Calculated properties

LAK on r²SCAN geometries gives In-substituted ZnTe (F-43m, 1.56% In occupancy on the Zn site, 2.8×10²⁰ cm⁻³) (neutral dopants in a periodic supercell, lattice constants fixed at the undoped r2SCAN+rVV10 values, without SOC) (remark: not checked against measurements) an energy of the conduction valley at L relative to the band edge (undoped host) of 0.255 eV and a change on doping in the energy of the conduction valley at L relative to the band edge of 0.016 eV.
DFT-r2SCAN gives Be-substituted AlSb (F-43m, 3.12% Be occupancy on the Al site, 5.4×10²⁰ cm⁻³) (neutral dopants in a periodic supercell, lattice constants fixed at the undoped r2SCAN+rVV10 values, without SOC) (remark: not checked against measurements) an energy of the conduction valley at L relative to the band edge (undoped host) of 0.229 eV, a change on doping in the energy of the conduction valley at L relative to the band edge of -0.006 eV, an energy of the conduction valley at Γ relative to the band edge (undoped host) of 0.626 eV and a change on doping in the energy of the conduction valley at Γ relative to the band edge of -0.010 eV.
LAK on r²SCAN geometries predicts that ZnTe (F-43m) with In on 6.25% of the Zn sites (1.1×10²¹ cm⁻³) (periodic array of neutral dopants, at the undoped r2SCAN+rVV10 lattice, no spin-orbit coupling) (remark: not checked against measurements; its carriers are neither clearly free nor bound) has an energy of the conduction valley at L relative to the band edge (undoped host) of 0.256 eV.
TASK on r²SCAN geometries predicts that Sc-substituted GaSb (F-43m, 3.12% Sc occupancy on the Ga site, 5.5×10²⁰ cm⁻³) (neutral dopants in a periodic supercell, lattice constants fixed at the undoped r2SCAN+rVV10 values, without SOC) (remark: not checked against measurements) has an energy of the conduction valley at L relative to the band edge (undoped host) of 0.225 eV, a change on doping in the energy of the conduction valley at L relative to the band edge of -0.031 eV, an energy of the conduction valley at 0.81 of the way from Γ to X relative to the band edge (undoped host) of 0.684 eV and a change on doping in the energy of the conduction valley at 0.81 of the way from Γ to X relative to the band edge of -0.157 eV.
TASK on r²SCAN geometries predicts that GaSb (F-43m) with Si on 3.12% of the Sb sites (5.5×10²⁰ cm⁻³) (periodic array of neutral dopants, at the undoped r2SCAN+rVV10 lattice, no spin-orbit coupling) (remark: not checked against measurements) has an energy of the conduction valley at L relative to the band edge (undoped host) of 0.225 eV, a change on doping in the energy of the conduction valley at L relative to the band edge of -0.021 eV, an energy of the conduction valley at 0.81 of the way from Γ to X relative to the band edge (undoped host) of 0.684 eV and a change on doping in the energy of the conduction valley at 0.81 of the way from Γ to X relative to the band edge of -0.031 eV.
DFT-r2SCAN predicts that Te-substituted GaSb (F-43m, 1.56% Te occupancy on the Sb site, 2.7×10²⁰ cm⁻³) (neutral dopants in a periodic supercell, lattice constants fixed at the undoped r2SCAN+rVV10 values, without SOC) (remark: not checked against measurements) has an energy of the conduction valley at L relative to the band edge (undoped host) of 0.194 eV, a change on doping in the energy of the conduction valley at L relative to the band edge of 0.025 eV, an energy of the conduction valley at 0.81 of the way from Γ to X relative to the band edge (undoped host) of 0.558 eV and a change on doping in the energy of the conduction valley at 0.81 of the way from Γ to X relative to the band edge of 0.023 eV.
HSE06 on r²SCAN geometries gives crystalline GaP (F-43m) containing 6.25 Si_Ga impurities per hundred Ga sites (1.5×10²¹ cm⁻³) (periodically repeated neutral dopants, lattice constants fixed at the undoped r2SCAN values, no SOC) (remark: not checked against measurements) an energy of the conduction valley at L relative to the band edge (undoped host) of 0.238 eV, a change on doping in the energy of the conduction valley at L relative to the band edge of -0.025 eV, an energy of the conduction valley at Γ relative to the band edge (undoped host) of 0.505 eV and a change on doping in the energy of the conduction valley at Γ relative to the band edge of 0.102 eV.
TASK on r²SCAN geometries gives GaSb (F-43m) with Si on 1.56% of the Sb sites (2.7×10²⁰ cm⁻³) (periodic array of neutral dopants, at the undoped r2SCAN+rVV10 lattice, no spin-orbit coupling) (remark: not checked against measurements) an energy of the conduction valley at L relative to the band edge (undoped host) of 0.217 eV, a change on doping in the energy of the conduction valley at L relative to the band edge of -0.005 eV, an energy of the conduction valley at 0.81 of the way from Γ to X relative to the band edge (undoped host) of 0.670 eV and a change on doping in the energy of the conduction valley at 0.81 of the way from Γ to X relative to the band edge of -0.006 eV.
DFT-r2SCAN gives Cd-substituted GaP (F-43m, 3.12% Cd occupancy on the Ga site, 7.7×10²⁰ cm⁻³) (periodically repeated neutral dopants, lattice constants fixed at the undoped r2SCAN values, no SOC) (remark: not checked against measurements) an energy of the conduction valley at L relative to the band edge (undoped host) of 0.184 eV, a change on doping in the energy of the conduction valley at L relative to the band edge of -0.014 eV, an energy of the conduction valley at Γ relative to the band edge (undoped host) of 0.486 eV and a change on doping in the energy of the conduction valley at Γ relative to the band edge of 0.003 eV.
LAK on r²SCAN geometries gives Sc-substituted GaAs (F-43m, 3.12% Sc occupancy on the Ga site, 6.9×10²⁰ cm⁻³) (periodically repeated neutral dopants, lattice constants fixed at the undoped r2SCAN values, no SOC) (remark: not checked against measurements) an energy of the conduction valley at L relative to the band edge (undoped host) of 0.269 eV and a change on doping in the energy of the conduction valley at L relative to the band edge of -0.006 eV.
HSE06 on r²SCAN geometries gives AlSb (F-43m) with Si on 6.25% of the Sb sites (1.1×10²¹ cm⁻³) (periodic array of neutral dopants, at the undoped r2SCAN+rVV10 lattice, no spin-orbit coupling) (remark: not checked against measurements) an energy of the conduction valley at L relative to the band edge (undoped host) of 0.191 eV, a change on doping in the energy of the conduction valley at L relative to the band edge of 0.003 eV, an energy of the conduction valley at Γ relative to the band edge (undoped host) of 0.524 eV and a change on doping in the energy of the conduction valley at Γ relative to the band edge of -0.001 eV.